Simulation summary

PBEsol run on ScHfAu4 [C2/m], (11-1) surface finished: surface energy per unit area = 1.75 J m⁻²
Boltzmann equation in PET-MAD, on a structure that the potential relaxed and DFT didn't run on Ca1 N2 Zn2 [No. 164], temperature: 300 finished: relative weight of the Wigner coherence term in κ_lat at 300 K (BTE with an ML interatomic potential) = 2.43 %, Γ_4ph/Γ_total of heat-carrying modes (300 K, BTE, ML potential) = 6.3 %, phonon MFP at 50% of cumulative κ_L at 300 K from the Boltzmann transport equation with an MLIP = 33.8 nm, lattice thermal conductivity κ_a at 300 K (Boltzmann transport, ML potential) = 10.59 W m-1 K-1, lattice thermal conductivity along the b axis at 300 K from the Boltzmann transport equation with a machine-learning potential = 10.59 W m-1 K-1, c-axis lattice thermal conductivity at 300 K from the Boltzmann transport equation with a machine-learned potential = 8.59 W m-1 K-1
r²SCAN run on NaHf6O2(CN2)3F15 [P-6m2] finished: magnetic moment per atom = 0.00 μ_B/atom
anisotropic Eliashberg theory in PBEsol, with spin-orbit coupling run on Bi2 Tl1 [No. 191] finished: Tc within anisotropic Migdal-Eliashberg theory (SOC included) = 5.6 K